First-principles data

Compound  Case  Theory  Remark  Eel(quartet) − Eel(sextet) [eV]
gaseous MnCp(CO)(NH3)⁺  sextet, cation of: ammine(carbonyl)(cyclopentadienyl)manganese  B2GP-PLYP-D3(BJ)//ωB97X-D3(BJ)  a ground state's spin is unsure  0.45